Simulation summary

Task: estimate the TM result for MoWNbTa (No. 99).
Answer: average DOS within approximately ±0.4 eV of the Fermi level 0.762 states/eV per atom

Task: estimate the r2SCAN+D4 result for SbTeSe₃ (No. 11) (at 6 GPa).
Answer: reflectivity at 589 nm 53.99 %, refractive index n (λ = 589 nm) 4.649, imaginary refractive index (589 nm) 2.917, refractive index n (λ = 193 nm) 0.980 and imaginary refractive index (193 nm) 1.855